DFT results

Task: estimate the SOGGA result for KRbIn2As2O (space group No. 8) (sheared by +0.75% between the [010] and [100] axes).
Answer: energy relative to the unstrained structure 0.088 meV/atom and shear stress 0.146 GPa

Q: What does DFT (LDA) give for HgGaAlS3Se (space group No. 1) (-2% (010) biaxial strain)?
A: The energy relative to the unstrained structure is 4.922 meV/atom and the ⟨σ∥⟩ (tension positive) is -1.750 GPa.